DFT results

ordered HfSe0.5Te1.5 (P3m1) was studied in LDA, where its electronic DOS in a window of about ±0.2 eV centered on the Fermi energy equals 0.316 states/eV per atom.
MoTaN2 (P-6m2) was studied in MACE-MPA-0 (machine-learned potential), where its lowest Γ-point phonon frequency excluding acoustic modes (imaginary reported as negative) equals -43.81 cm^-1.